Simulation summary

formula, symmetry, case, functional, result
AsCuSe, P-3m1, -, PET-OMat-S (machine-learned potential), lowest zone-center optical phonon frequency (negative if imaginary) 41.93 cm^-1
As2BeCs2K2, R-3m, -, r2SCAN, "lowest zone-center optical phonon frequency (negative if imaginary) 29.91 cm^-1; direction-averaged lattice contribution to the thermal conductivity at 300 K 0.589 W/m·K; lattice thermal conductivity perpendicular to the c axis at 300 K 0.652 W/m·K; lattice thermal conductivity in the c direction at 300 K 0.465 W/m·K; isotopically pure lattice thermal conductivity κ_pure at 300 K, averaged over x, y and z 0.590 W/m·K"
AuGaScTi, P4mm, -, HSE06, lowest zone-center optical phonon frequency (negative if imaginary) 90.66 cm^-1
anti-CdI2-type dititanium oxide, P-3m1, -, PBEsol, lowest zone-center optical phonon frequency (negative if imaginary) 163.0 cm^-1
CoSb2-type iridium pernitride, -, -, HSE06, lowest zone-center optical phonon frequency (negative if imaginary) 183.7 cm^-1
I2KTl, R3m, uniaxial strain ε = +1.5% along [11-20], PBEsol, lowest zone-center optical phonon frequency (negative if imaginary) 42.41 cm^-1; mean high-frequency relative permittivity 4.130; n∞ (orientational average) 2.032
WRu2Cu, Cmcm, -, MACE-MPA-0 (machine-learned potential), lowest zone-center optical phonon frequency (negative if imaginary) 61.47 cm^-1
O6RuSrTe, P312, at 10 gigapascals, vdW-DF2, lowest zone-center optical phonon frequency (negative if imaginary) 115.2 cm^-1
Ca2Ni2Zn, Immm, lattice fixed to that of Ca2MgNi2, r2SCAN, lowest zone-center optical phonon frequency (negative if imaginary) 105.3 cm^-1
CaIn2O4 (calcium indate), Cmcm, -, r²SCAN+D4, lowest zone-center optical phonon frequency (negative if imaginary) 54.92 cm^-1; mean high-frequency relative permittivity 4.225; n∞ (orientational average) 2.055
NbO6Sr2Zr, Pm, lattice fixed to that of Sr2ZrTiO6, PBEsol, lowest zone-center optical phonon frequency (negative if imaginary) 61.40 cm^-1
Al3As3GaSb, R3m, uniaxial strain ε = -2.4% along [1-100], PET-OMAD-S (machine-learned potential), lowest zone-center optical phonon frequency (negative if imaginary) 42.94 cm^-1